DFT results

r2SCAN run on NiCu6Ga [I4/mmm] finished: imaginary part of the dielectric constant due to interband transitions at 3 eV = 7.7, imaginary part of the dielectric constant due to interband transitions at 5 eV = 7.5
r2SCAN run on YPt7Sn2Ge2 [I4/mmm] finished: imaginary part of the dielectric constant due to interband transitions at 0.5 eV = 85, imaginary part of the dielectric constant due to interband transitions at 0.75 eV = 68, imaginary part of the dielectric constant due to interband transitions at 1 eV = 39, imaginary part of the dielectric constant due to interband transitions at 1.25 eV = 26, imaginary part of the dielectric constant due to interband transitions at 1.5 eV = 20, imaginary part of the dielectric constant due to interband transitions at 2 eV = 20